Simulation summary

compound  symmetry  system  theory  remark  result
4H-silicon carbide  P6_3mc  P_Si center, 4H phase, silicon k position, q = +1, 1×10²⁶ defects/m³, orientation-averaged, no scattering by free electrons or holes  r2SCAN + T-matrix and Boltzmann transport  this method missed its lab check on dopants that give free carriers; the defect's scattering is probably a little low  lattice thermal conductivity at 300 K (free paths limited by boundaries to 20 nm) 31.5 W/(m K); lattice thermal conductivity at 300 K (free paths limited by boundaries to 100 nm) 90.7 W/(m K); lattice thermal conductivity at 300 K (free paths limited by boundaries to 1000 nm) 224 W/(m K)
alpha-beryllia  -  O vacancy, defect conc. 1E20/cm³, charge 0  r2SCAN + T-matrix and Boltzmann transport  this method missed its lab check; a lower structure may have been missed; this charge state may not be the stable one  lattice thermal conductivity at 300 K (perpendicular to c) 226 W/(m K); lattice thermal conductivity at 300 K (along c) 228 W/(m K)
ZnInGaO4 (indium gallium zinc oxide)  R3m  As_In center, ordered cell, q = +2, no phonon-electron scattering, n_def = 1e20 cm⁻³, isotropic average  r2SCAN + T-matrix and Boltzmann transport  this method missed its lab check on dopants that give free carriers; the real, disordered material conducts heat much less well  lattice thermal conductivity at 300 K (with only the defect's mass change) 24.2 W/(m K)
GaAs (gallium(III) arsenide)  -  Mg_Ga center, 1×10²⁰ cm⁻³ of defects in the -1 charge state, neglecting phonon-carrier scattering  PBEsol (partly with r2SCAN force constants) + T-matrix and Boltzmann transport  the same calculation in r2SCAN missed its lab check on dopants that give free carriers  lattice thermal conductivity at 300 K (with only the defect's mass change) 32.2 W/(m K)
C (carbon)  Fd-3m  Cd_C center, q = +1, 3 unpaired spins, without phonon-carrier scattering  r2SCAN + T-matrix and Boltzmann transport  this method missed its lab check on dopants that give free carriers; leaves out scattering by the defect's spin or reorientation  lattice thermal conductivity at 300 K (1e17 defects/cm³) 2320 W/(m K); lattice thermal conductivity at 300 K (1e18 defects/cm³) 2170 W/(m K); lattice thermal conductivity at 300 K (1e19 defects/cm³) 1500 W/(m K); lattice thermal conductivity at 300 K (1e20 defects/cm³) 493 W/(m K)
InP (indium(III) phosphide)  -  Pb_In center, 1×10²⁰ cm⁻³ of defects in the +1 charge state, neglecting phonon-carrier scattering  HSE06 (partly with r2SCAN force constants) + T-matrix and Boltzmann transport  the same calculation in r2SCAN missed its lab check on dopants that give free carriers  lattice thermal conductivity at 300 K (with only the defect's mass change) 32.0 W/(m K)
β-gallium(III) oxide  -  H_i center, charge state +1, free-carrier scattering neglected, defect concentration 1 × 10²⁰ cm⁻³, directionally averaged  PBEsol (partly with r2SCAN force constants) + T-matrix and Boltzmann transport  the same calculation in r2SCAN missed its lab check on dopants that give free carriers; the defect's scattering is probably a little low; rough, as an atom is too loosely held to be harmonic  lattice thermal conductivity at 300 K (free paths limited by boundaries to 20 nm) 5.33 W/(m K); lattice thermal conductivity at 300 K (free paths limited by boundaries to 100 nm) 8.35 W/(m K); lattice thermal conductivity at 300 K (free paths limited by boundaries to 1000 nm) 12.3 W/(m K)
α-aluminum oxide  -  N_O center, charge state -1, free-carrier scattering neglected, defect concentration 1 × 10²⁰ cm⁻³, directionally averaged  HSE06 (partly with r2SCAN force constants) + T-matrix and Boltzmann transport  the same calculation in r2SCAN missed its lab check on dopants that give free carriers; the defect's scattering is probably a little low  lattice thermal conductivity at 300 K (free paths limited by boundaries to 20 nm) 12.3 W/(m K); lattice thermal conductivity at 300 K (free paths limited by boundaries to 100 nm) 20.7 W/(m K); lattice thermal conductivity at 300 K (free paths limited by boundaries to 1000 nm) 30.6 W/(m K)
BN  F-43m  P on B's site, neutral, 1e20 defects/cm³  PBEsol (partly with r2SCAN force constants) + T-matrix and Boltzmann transport  the same calculation in r2SCAN missed its lab check; from a small supercell, whose images affect the defect strongly  lattice thermal conductivity at 300 K (free paths limited by boundaries to 20 nm) 54.9 W/(m K); lattice thermal conductivity at 300 K (free paths limited by boundaries to 100 nm) 125 W/(m K); lattice thermal conductivity at 300 K (free paths limited by boundaries to 1000 nm) 215 W/(m K)
Si (silicon)  -  W_Si center, neutral defect with 2 unpaired electrons  HSE06 (partly with r2SCAN force constants) + T-matrix and Boltzmann transport  the same calculation in r2SCAN missed its lab check; leaves out scattering by the defect's spin or reorientation; from a small supercell, whose images affect the defect strongly  lattice thermal conductivity at 300 K (1e17 defects/cm³) 172 W/(m K); lattice thermal conductivity at 300 K (1e18 defects/cm³) 160 W/(m K); lattice thermal conductivity at 300 K (1e19 defects/cm³) 123 W/(m K); lattice thermal conductivity at 300 K (1e20 defects/cm³) 56.9 W/(m K)
AlAs (aluminum arsenide)  -  S_As center, 1×10²⁰ cm⁻³ of defects in the +1 charge state, neglecting phonon-carrier scattering  HSE06 (partly with r2SCAN force constants) + T-matrix and Boltzmann transport  the same calculation in r2SCAN missed its lab check on dopants that give free carriers; the defect's scattering is probably a little low  lattice thermal conductivity at 300 K (free paths limited by boundaries to 20 nm) 7.97 W/(m K); lattice thermal conductivity at 300 K (free paths limited by boundaries to 100 nm) 19.3 W/(m K); lattice thermal conductivity at 300 K (free paths limited by boundaries to 1000 nm) 41.2 W/(m K)
zinc blende Ge0.5Si0.5  -  N_i center, ordered approximant, net defect charge -1 e, e-ph scattering omitted  PBEsol (partly with r2SCAN force constants) + T-matrix and Boltzmann transport  the same calculation in r2SCAN missed its lab check on dopants that give free carriers; from a small supercell, whose images affect the defect strongly; the real, disordered material conducts heat much less well  lattice thermal conductivity at 300 K (1e17 defects/cm³) 108 W/(m K); lattice thermal conductivity at 300 K (1e18 defects/cm³) 103 W/(m K); lattice thermal conductivity at 300 K (1e19 defects/cm³) 78.3 W/(m K); lattice thermal conductivity at 300 K (1e20 defects/cm³) 39.2 W/(m K); lattice thermal conductivity at 300 K (1e21 defects/cm³) 14.3 W/(m K)
bixbyite indium(III) oxide  Ia-3  Li_In center, In position of site symmetry C2, defect charge -2, defect density 1E20/cm³, electron-phonon scattering not included  r2SCAN + T-matrix and Boltzmann transport  this method missed its lab check on dopants that give free carriers; the defect's scattering is probably a little low; the change in the bonds probably reaches beyond the atoms calculated; rough, as an atom is too loosely held to be harmonic  lattice thermal conductivity at 300 K (free paths limited by boundaries to 20 nm) 3.32 W/(m K); lattice thermal conductivity at 300 K (free paths limited by boundaries to 100 nm) 5.26 W/(m K); lattice thermal conductivity at 300 K (free paths limited by boundaries to 1000 nm) 8.63 W/(m K)
baddeleyite-type hafnia  -  O vacancy, O site with CN = 3, q = +2, excl. free-carrier scattering, direction-averaged  r2SCAN + T-matrix and Boltzmann transport  this method missed its lab check on dopants that give free carriers; the defect's scattering is probably a little low; the host's anharmonic force constants fit less well than usual; a lower structure may have been missed; this charge state may not be the stable one  lattice thermal conductivity at 300 K (1e17 defects/cm³) 13.0 W/(m K); lattice thermal conductivity at 300 K (1e18 defects/cm³) 13.0 W/(m K); lattice thermal conductivity at 300 K (1e19 defects/cm³) 12.7 W/(m K); lattice thermal conductivity at 300 K (1e20 defects/cm³) 10.7 W/(m K); lattice thermal conductivity at 300 K (1e21 defects/cm³) 5.88 W/(m K)
MgO  Fm-3m  In on Mg's site, charge +1, no free-carrier scattering, 1e20 defects/cm³  r2SCAN + T-matrix and Boltzmann transport  this method missed its lab check on dopants that give free carriers; the defect's scattering is probably a little low  lattice thermal conductivity at 300 K (free paths limited by boundaries to 20 nm) 16.8 W/(m K); lattice thermal conductivity at 300 K (free paths limited by boundaries to 100 nm) 25.4 W/(m K); lattice thermal conductivity at 300 K (free paths limited by boundaries to 1000 nm) 33.0 W/(m K)
beta-silicon nitride  -  C_Si center, isotropic average, with 1e20 neutral defects per cm³  PBEsol (partly with r2SCAN force constants) + T-matrix and Boltzmann transport  the same calculation in r2SCAN missed its lab check; this method makes the pure crystal's conductivity far too high  lattice thermal conductivity at 300 K (with only the defect's mass change) 148 W/(m K); lattice thermal conductivity at 300 K (with only the defect's force-constant change) 131 W/(m K)
ZnO (zinc(II) oxide)  -  C_Zn center, charge state +2, off-center C, free-carrier scattering neglected, defect concentration 1×10²⁰ cm⁻³, directionally averaged  HSE06 (partly with r2SCAN force constants) + T-matrix and Boltzmann transport  the same calculation in r2SCAN missed its lab check on dopants that give free carriers; the defect's scattering is probably a little low; rough, as an atom is too loosely held to be harmonic  lattice thermal conductivity at 300 K (free paths limited by boundaries to 20 nm) 7.04 W/(m K); lattice thermal conductivity at 300 K (free paths limited by boundaries to 100 nm) 9.97 W/(m K); lattice thermal conductivity at 300 K (free paths limited by boundaries to 1000 nm) 12.5 W/(m K)
GaN (gallium(III) nitride)  -  Mo_Ga center, charge state +3, free-carrier scattering neglected, defect concentration 1 × 10²⁰ cm⁻³, directionally averaged  HSE06 (partly with r2SCAN force constants) + T-matrix and Boltzmann transport  the same calculation in r2SCAN missed its lab check on dopants that give free carriers; the defect's scattering is probably a little low; from a small supercell, whose images affect the defect strongly  lattice thermal conductivity at 300 K (with only the defect's force-constant change) 127 W/(m K)
GaSb (gallium antimonide)  -  H_Sb center, q = -2, H displaced from the lattice site on relaxation, similar to a vacancy–interstitial complex, without phonon–carrier scattering  PBEsol (partly with r2SCAN force constants) + T-matrix and Boltzmann transport  the same calculation in r2SCAN missed its lab check on dopants that give free carriers; the defect's scattering is probably a little low; from a small supercell, whose images affect the defect strongly; the host's gap nearly or wholly closes in this functional; rough, as an atom is too loosely held to be harmonic  lattice thermal conductivity at 300 K (1e17 defects/cm³) 29.5 W/(m K); lattice thermal conductivity at 300 K (1e18 defects/cm³) 26.7 W/(m K); lattice thermal conductivity at 300 K (1e19 defects/cm³) 17.1 W/(m K); lattice thermal conductivity at 300 K (1e20 defects/cm³) 6.20 W/(m K)
GaP (gallium(III) phosphide)  -  As_Ga center, defect conc. 1E20/cm³, charge 0  PBEsol (partly with r2SCAN force constants) + T-matrix and Boltzmann transport  the same calculation in r2SCAN missed its lab check; from a small supercell, whose images affect the defect strongly; the force constants are rough  lattice thermal conductivity at 300 K (with only the defect's mass change) 95.8 W/(m K); lattice thermal conductivity at 300 K (with only the defect's force-constant change) 27.1 W/(m K)